formula & space group & system & theory & remark & result \\
\hline
a free-standing (100) film of 8 cation layers cut from polar orthorhombic (Pca21) HfO2 & - & polar axis c, with 2 H2O taken up on each face per 25 Å² cell & one-shot HSE06 on r2SCAN+rVV10 orbitals and geometries & not checked against measurements & energy relative to the bulk monoclinic (P21/c) phase and free H2O at 0 K 76.7 meV per cation; energy of the crystal that it was cut from relative to the bulk monoclinic (P21/c) phase 71.9 meV per cation \\
cleavage of the Si–N bond of the silicon nitride cluster model Si(NH$_2$)$_2$F-NHSiH$_3$ by H$_3$PO$_4$ in aqueous solution & - & 3 added explicit waters, c(etchant) = 1 mol/L, along the associative path & LC-ωPBE-D3(BJ)/SMD//B3LYP-D4 & this method missed its lab check & Gibbs energy of the third intermediate relative to the separated reactants (adduct, 25 °C) -60.1 kJ/mol; Gibbs energy of the fourth transition state relative to the separated reactants (3 H transfers, 25 °C) -60.3 kJ/mol; Gibbs energy of the fourth intermediate relative to the separated reactants (adduct, 25 °C) -102.9 kJ/mol; Gibbs energy of the fifth transition state relative to the separated reactants (Si-N breaks, 25 °C) -70.0 kJ/mol; Gibbs energy of the product complex relative to the separated reactants (25 °C) -95.1 kJ/mol \\
α-quartz SiO2 & P3221 & B on Si's site next to N on O's site, charge 0, spin 1, about C1 symmetry, nucleus: Si with 3 O at 1.59 to 1.60 Å and 1 N at 1.78 Å, 1.78 Å from the atom with the most spin & HSE06 hybrid DFT & the ground state is unsure; HSE06, which gave the structure, may spread the hole too far; the isotropic part lacks core polarization & principal ²⁹Si hyperfine value (smallest in size) 23.9 MHz; principal ²⁹Si hyperfine value (middle in size) 26.1 MHz; principal ²⁹Si hyperfine value (largest in size) 26.4 MHz \\
orthorhombic ordered Hf$_{0.5}$Zr$_{0.5}$O$_2$ & Cmmm, #65 & Gd substituting for Hf ($\mathrm{Gd_{Hf}}$) & r2SCAN with HSE06 band edges & a further charge may be stable; this method missed its lab check & highest stable charge 0.00 e; lowest stable charge -1 e \\
diamond cubic Si & Fd-3m & In on Si's site next to interstitial C, in its lowest form at each charge & DD-r2SCAN & - & transition level above valence band (0/-1) 0.63 eV; pressure coefficient of the transition level's height above the valence band (0/-1) -7 meV/GPa; pressure coefficient of the transition level's depth below the conduction band (0/-1) -10 meV/GPa \\
amorphous oxide with a metal composition of In:Ga:Zn = 1:4:1 & - & Zn atom (bonded to 3 O; to 4 O without the defect; 3.89 Å from the defect) at an O vacancy holding two H (charge 0; as two H on metals; the missing O was bonded to 1 In and 2 Ga; nearest metals Ga at 2.1 Å, Ga at 2.4 Å, In at 2.5 Å, Ga at 2.9 Å and Ga at 3.3 Å) & r2SCAN meta-GGA & not checked against measurements; a learned potential made the glass; with the core hole its sign may differ & initial-state Zn 1s binding-energy shift (relative to its element's mean in the defect-free film) 0.11 eV; initial-state Zn 1s binding-energy shift (relative to the same atom without the defect) -0.27 eV \\
reaction Ru(MeCp)2(g) + 12 H2(g) → Ru(s) + 5/2 C2H4(g) + 7 CH4(g) & - & - & rev-vdW-DF2 & this method missed its lab check, putting depositions too far uphill & electronic reaction energy -6.99 eV; reaction free energy with each gas at 1 bar (200 °C) -4.08 eV; reaction free energy with each gas at 1 bar (300 °C) -3.84 eV; reaction free energy with each gas at 1 bar (400 °C) -3.55 eV \\
amorphous Ga-Zn oxide (Ga:Zn = 5:1) & - & Ga atom (neighbours O at 1.79, 1.82, 1.89 and 1.90 Å; nearest metal Ga at 2.89 Å; 4.72 Å from the defect) at an O vacancy (charge +1; the missing O was bonded to 3 Ga; nearest metals Ga at 1.6 Å, Ga at 2.7 Å, Ga at 2.8 Å, Ga at 3.1 Å and Ga at 3.4 Å) & HSE06 on r2SCAN geometries & not checked against measurements; a learned potential made the glass; this method's Ga and In couplings were 30 to 70% too small in two measured radicals; the isotropic part lacks core polarization; this form is never the stable one in HSE06 & isotropic ⁶⁹Ga hyperfine coupling 19.4 MHz; principal ⁶⁹Ga hyperfine value (smallest in size) 18.7 MHz; principal ⁶⁹Ga hyperfine value (middle in size) 18.9 MHz; principal ⁶⁹Ga hyperfine value (largest in size) 20.7 MHz \\
gas-phase reaction ScCl3(SMe2) → ScCl3 + Me2S & - & - & PBE0-D3(BJ) & - & Sc-S distance to the leaving ligand in the reactant 2.612 Å; total Wiberg-Mayer bond order to the leaving ligand 0.47; relaxed force constant of the bond that breaks 81 N/m; Bader charge on the leaving ligand in the reactant 0.12 e; electronic dissociation energy to unrelaxed fragments 145 kJ/mol \\
MeNH2 adsorbed on bare Ir(111) & - & associative (non-dissociative) adsorption at 0.98 nm⁻² & r2SCAN+rVV10 & - & net Bader charge on the adsorbate 0.22 e; work function change on adsorption -1.16 eV \\
amorphous InGaZnO4 & - & O atom (bonded to 2 In and 2 Zn; 3.09 Å from the defect) at an O vacancy (charge +2; the missing O was bonded to 2 In and 2 Zn; nearest metals Zn at 2.2 Å, In at 2.3 Å, In at 2.4 Å, Zn at 2.5 Å and Zn at 3.4 Å) & HSE06 on r2SCAN geometries & such values missed their lab check; a learned potential made the glass & quadrupole coupling C_Q of ¹⁷O -3.11 MHz \\
AlH2(acac) adsorbed on Al-terminated RuAl(100) & - & acac: acetylacetonate & rev-vdW-DF2 & - & zero-point energy change on adsorption -0.01 eV; net Bader charge on the adsorbate -1.92 e; work function change on adsorption (one adsorbate per 1.07 nm²) 0.13 eV; highest harmonic wavenumber of the adsorbate 3054 cm-1 \\